Computed values

- TaNb2WS8 (No. 44), neutral S vacancy defect (site 3 of 4), supercell of 24 atoms: r²SCAN+D3(BJ) N(E) within ~0.4 eV of EF 0.391 states/eV per atom